PBEsol predicts that the (11-20) O3-MoLiO₂ surface (4.1 Å slab) has a calculated bandgap of 0.00 eV.
PBEsol predicts that the (0001) Al₂O₃ surface (space group P3₁21, No. 152) (5.5 Å slab) has a calculated bandgap of 3.50 eV. Measurements on bulk Al2O3 (phase not stated) find a band gap of 8.8 eV (direct).
rVV10 predicts that a freestanding sheet of brucite H₂MgO₂ (space group P-3m1, No. 164) (2 layers thick) has a calculated bandgap of 3.39 eV.
PBE gives the (11-20) AlGaN₂ surface (space group P3m1, No. 156) (9.5 Å slab) a calculated bandgap of 2.22 eV.
LDA (VWN) predicts that Sr₂RbCsCl₆ (space group Amm2, No. 38) has a calculated bandgap of 4.77 eV.
HSE06@PBE predicts that the (100) Ga₂SeS surface (space group Pmn2₁, No. 31) (5.6 Å slab) has a calculated bandgap of 0.98 eV.
revPBE predicts that the (010) PbCsBr₃ surface (space group Pnma, No. 62) (9.0 Å slab) has a calculated bandgap of 3.19 eV.
HSE06 gives Al₂GaInO₆ (space group Cm, No. 8) a calculated bandgap of 4.65 eV.
PBE predicts that the (100) surface of Ga2AlP2Sb (space group I-4m2) (8.1 Å film) has a calculated bandgap of 0.67 eV.
HSE06 gives the (11-20) surface of hexagonal WSi2 (space group P6422) (10.0 Å film) a calculated bandgap of 0.00 eV. In experiments on WSi2 (hexagonal, P6222), the band gap is 0.4 eV (film, from temperature dependence of resistivity, resistivity versus temperature).
PBE gives the (11-20) NiPd surface (space group P-6m2, No. 187) (5.4 Å slab) a calculated bandgap of 0.00 eV.
PBEsol predicts that the (0001) η-Ni₃Ti surface (10.3 Å slab) has a calculated bandgap of 0.00 eV.
r²SCAN+rVV10 predicts that BiSbTe₃ (space group R3m, No. 160) has a calculated bandgap of 0.45 eV.
PBE predicts that Pt₃SnS₃Se₃Te₂ (space group Pm, No. 6) has a calculated bandgap of 0.00 eV.
r2SCAN gives the (100) Ti₂Hf surface (space group C2/m, No. 12) (21.2 Å slab) a calculated bandgap of 0.00 eV.
PBE gives MoTiSi₂ (space group P-6m2, No. 187) a calculated bandgap of 0.00 eV.